Computed values

| formula | symmetry | functional | remark | result |
|---|---|---|---|---|
| Y4MnFe3O12 | Pc | r²SCAN | - | max. atomic moment 3.81 μ_B; saturation magnetization 0.00 T; energy by which FM order is favored over the best competing order -195 meV per magnetic atom |
| La4Fe5Ru | C2/m | r²SCAN | - | max. atomic moment 2.74 μ_B; saturation magnetization 0.00 T; Fermi-level spin polarization magnitude 0.00 %; energy by which FM order is favored over the best competing order -61 meV per magnetic atom |
| CoNi6Pd | Fm-3m | r²SCAN | - | max. atomic moment 1.99 μ_B; saturation magnetization 0.86 T; Fermi-level spin polarization magnitude 70 %; energy by which FM order is favored over the best competing order 81 meV per magnetic atom |
| zinc rhenium chloride ZnReCl₆ | #163 | r2SCAN+rVV10 | - | max. atomic moment 1.79 μ_B; saturation magnetization 0.00 T; energy by which FM order is favored over the best competing order -21 meV per magnetic atom |
| Mn2Rh2S5 | P3m1 | r2SCAN+rVV10 | - | max. atomic moment 4.15 μ_B; saturation magnetization 0.00 T; energy by which FM order is favored over the best competing order -136 meV per magnetic atom |
| cerium europium erbium nitride Ce₃EuErN₅ | #12 | r²SCAN | 4f moments left out | max. atomic moment 6.45 μ_B; saturation magnetization 0.62 T; Fermi-level spin polarization magnitude 83 %; energy by which FM order is favored over the best competing order 5 meV per magnetic atom |
| manganese cobalt boride Mn₂₂CoB₆ | #5 | r²SCAN | the magnetic order is undecided | max. atomic moment 3.50 μ_B; saturation magnetization 0.00 T; Fermi-level spin polarization magnitude 0.00 % |
| strontium cobalt ruthenium oxide Sr₃Co₂RuO₉ | #5 | r2SCAN+U | the magnetic order is undecided | max. atomic moment 2.81 μ_B; saturation magnetization 0.00 T; Fermi-level spin polarization magnitude 0.00 %; energy by which FM order is favored over the best competing order -38 meV per magnetic atom |
| nickel molybdenum oxide Ni₃Mo₇O₂₀ | #65 | r2SCAN+U | - | max. atomic moment 1.67 μ_B; saturation magnetization 0.07 T |
| Ac-Mn-Ga compound AcMnGa₃ | #221 | SCAN | - | max. atomic moment 2.32 μ_B; saturation magnetization 0.00 T; Fermi-level spin polarization magnitude 0.00 %; energy by which FM order is favored over the best competing order -264 meV per magnetic atom |
| erbium iron nitride ErFe₃N₄ | #62 | r²SCAN | 4f moments left out | max. atomic moment 3.31 μ_B; saturation magnetization 0.00 T |
| Th2Fe3Pd15 | P4/mmm | r²SCAN | - | max. atomic moment 3.69 μ_B; saturation magnetization 0.00 T; Fermi-level spin polarization magnitude 0.00 %; energy by which FM order is favored over the best competing order -10 meV per magnetic atom |
| chromium oxide Cr₄O₇ | #2 | r2SCAN+U | - | max. atomic moment 2.22 μ_B; saturation magnetization 1.09 T; Fermi-level spin polarization magnitude 100 %; energy by which FM order is favored over the best competing order 35 meV per magnetic atom |
| Ba₈CeIr₄O₂₄Sn | #166 | r²SCAN | the magnetic order is undecided | max. atomic moment 1.00 μ_B; saturation magnetization 0.00 T |
| ordered NiCoSe₀.₅S₃.₅ | #1 | r²SCAN | - | max. atomic moment 1.28 μ_B; saturation magnetization 0.13 T; Fermi-level spin polarization magnitude 100 %; energy by which FM order is favored over the best competing order -27 meV per magnetic atom |
| La2FeS4 | P-1 | HSE06+D3 | - | max. atomic moment 3.38 μ_B; saturation magnetization 0.00 T; energy by which FM order is favored over the best competing order -7 meV per magnetic atom |
| Hf-Mo-Mn compound HfMo₂Mn | #1 | r²SCAN | the magnetic order is undecided | max. atomic moment 4.14 μ_B; saturation magnetization 0.00 T; Fermi-level spin polarization magnitude 0.00 %; energy by which FM order is favored over the best competing order -221 meV per magnetic atom |
| nickel aluminum oxide Ni₂AlO₄ | #227 | r²SCAN | the magnetic order is undecided | max. atomic moment 1.34 μ_B; saturation magnetization 0.53 T; Fermi-level spin polarization magnitude 100 %; energy by which FM order is favored over the best competing order 3 meV per magnetic atom |
| I₂OW | #148 | r2SCAN+rVV10 | the magnetic order is undecided | max. atomic moment 0.20 μ_B; saturation magnetization 0.03 T; Fermi-level spin polarization magnitude 100 %; energy by which FM order is favored over the best competing order 2 meV per magnetic atom |
| Y2Sc3Ni3 | P4/mmm | r²SCAN | the magnetic order is undecided | max. atomic moment 0.07 μ_B; saturation magnetization 0.01 T; Fermi-level spin polarization magnitude 6 %; energy by which FM order is favored over the best competing order 1 meV per magnetic atom |
| CoTi2WN5 | Cmc21 | r²SCAN | - | max. atomic moment 1.75 μ_B; saturation magnetization 0.00 T; energy by which FM order is favored over the best competing order -19 meV per magnetic atom |
| Mn₄O₇S | #1 | r2SCAN+U | - | max. atomic moment 4.01 μ_B; saturation magnetization 0.00 T |
| yttrium cobalt selenide Y₂Co₂Se₅ | #12 | r2SCAN+rVV10 | - | max. atomic moment 2.29 μ_B; saturation magnetization 0.00 T; energy by which FM order is favored over the best competing order -117 meV per magnetic atom |
| ZrCo2Ag | Fm-3m | r²SCAN | - | max. atomic moment 1.66 μ_B; saturation magnetization 0.00 T; Fermi-level spin polarization magnitude 0.00 %; energy by which FM order is favored over the best competing order -83 meV per magnetic atom |